## InGaZnO4 in P2/m, H migration by the interstitial mechanism, with its cations ordered, path: the lowest for long-range travel along one line, charge +1
HSE06 results
remark: not checked against measurements
migration barrier: 0.38 eV

## dibarium nitride in R-3m, No. 166, r2SCAN structure
LAK + Boltzmann transport with a constant mean free path results
remark: not checked against measurements; without dispersion, so weakly bound layers or chains may lie too far apart
transverse orbital magnetoresistance Δρ/ρ (averaged over three axes, with field times mean free path at 100 T nm): 0.56 %
transverse orbital magnetoresistance Δρ/ρ (averaged over three axes, with field times mean free path at 1000 T nm): 28 %
longitudinal orbital magnetoresistance Δρ/ρ (averaged over three axes, with field times mean free path at 100 T nm): 0.41 %
longitudinal orbital magnetoresistance Δρ/ρ (averaged over three axes, with field times mean free path at 1000 T nm): 21 %